When KLiYF5 [P21/c] is calculated with r²SCAN, the n-type DOS effective mass is 0.67 m0, the effective density of states in the conduction band at 300 K is 1.4e+19 cm^-3, the gap to the next-higher conduction band is 0.02 eV, the effective mass (holes) is 6.0 m0, the hole density-of-states effective mass is 19 m0 and the effective DOS N_v (T = 300 K) is 2.1e+21 cm^-3.
When NaTlPdF6 [P42nm] is calculated with r²SCAN, the n-type DOS effective mass is 0.75 m0, the effective density of states in the conduction band at 300 K is 1.6e+19 cm^-3, the energy offset of the next same-spin conduction band is 0.27 eV, the effective mass (holes) is 16 m0, the hole density-of-states effective mass is 14 m0 and the effective DOS N_v (T = 300 K) is 1.3e+21 cm^-3.
We ran r²SCAN on Pb5Zr3Ti2O15 [Cm] and found that its n-type DOS effective mass is 3.7 m0, its effective density of states in the conduction band at 300 K is 1.8e+20 cm^-3, its gap to the next-higher conduction band is 0.05 eV, its effective mass (holes) is 0.81 m0, its hole density-of-states effective mass is 1.2 m0 and its effective DOS N_v (T = 300 K) is 3.2e+19 cm^-3.
We ran r2SCAN+rVV10 on C11H12ClN [P21] and found that its n-type DOS effective mass is 10 m0, its effective density of states in the conduction band at 300 K is 8.3e+20 cm^-3, its gap to the next-higher conduction band is 0.00 eV, its effective mass (holes) is 4.9 m0, its hole density-of-states effective mass is 6.5 m0 and its effective DOS N_v (T = 300 K) is 4.2e+20 cm^-3.
When FeSnWO6 [C2/c] is calculated with r2SCAN+U, the n-type DOS effective mass is 2.7 m0, the effective density of states in the conduction band at 300 K is 1.1e+20 cm^-3, the energy offset of the next same-spin conduction band is 0.05 eV, the effective mass (holes) is 22 m0, the hole density-of-states effective mass is 22 m0 and the effective DOS N_v (T = 300 K) is 2.6e+21 cm^-3.
When Mg14ZnCrO16 [Pmmm] is calculated with r2SCAN+U, the n-type DOS effective mass is 1.2 m0, the effective density of states in the conduction band at 300 K is 3.4e+19 cm^-3, the energy offset of the next same-spin conduction band is 0.57 eV, the exchange splitting between the conduction band minima of the two spin channels is 0.53 eV, the effective mass (holes) is 2.2 m0 and the hole density-of-states effective mass is 1.9 m0.
When SrTaO2N [Ama2] is calculated with r²SCAN, the n-type DOS effective mass is 1.4 m0, the effective density of states in the conduction band at 300 K is 4.3e+19 cm^-3, the gap to the next-higher conduction band is 0.00 eV, the effective mass (holes) is 1.2 m0, the hole density-of-states effective mass is 3.1 m0 and the effective DOS N_v (T = 300 K) is 1.4e+20 cm^-3.
When CsTlSbF5 [Cmcm] is calculated with r²SCAN, the n-type DOS effective mass is 0.99 m0, the effective density of states in the conduction band at 300 K is 2.5e+19 cm^-3, the gap to the next-higher conduction band is 0.18 eV, the effective mass (holes) is 8.2 m0, the hole density-of-states effective mass is 7.6 m0 and the effective DOS N_v (T = 300 K) is 5.3e+20 cm^-3.
When MnNpTiO6 [P-31c] is calculated with r2SCAN+U, the n-type DOS effective mass is 2.8 m0, the effective density of states in the conduction band at 300 K is 1.2e+20 cm^-3, the energy offset of the next same-spin conduction band is 0.00 eV, the exchange splitting between the conduction band minima of the two spin channels is 0.32 eV, the effective mass (holes) is 5.4 m0 and the hole density-of-states effective mass is 7.8 m0.
When C17H12MnNO4 [P-1] is calculated with r2SCAN+rVV10, the n-type DOS effective mass is 13 m0, the effective density of states in the conduction band at 300 K is 1.2e+21 cm^-3, the gap to the next-higher conduction band is 0.00 eV, the effective mass (holes) is 38 m0, the hole density-of-states effective mass is 13 m0 and the effective DOS N_v (T = 300 K) is 1.2e+21 cm^-3.
When CdMnAl4Se8 [P-4] is calculated with r2SCAN+rVV10, the n-type DOS effective mass is 0.37 m0, the effective density of states in the conduction band at 300 K is 5.5e+18 cm^-3, the energy offset of the next same-spin conduction band is 0.18 eV, the effective mass (holes) is 2.8 m0, the hole density-of-states effective mass is 3.4 m0 and the effective DOS N_v (T = 300 K) is 1.5e+20 cm^-3.
When Sr2LuSbO6 [R-3] is calculated with r²SCAN, the n-type DOS effective mass is 0.40 m0, the effective density of states in the conduction band at 300 K is 6.3e+18 cm^-3, the gap to the next-higher conduction band is 2.00 eV, the effective mass (holes) is 1.7 m0, the hole density-of-states effective mass is 4.6 m0 and the effective DOS N_v (T = 300 K) is 2.5e+20 cm^-3.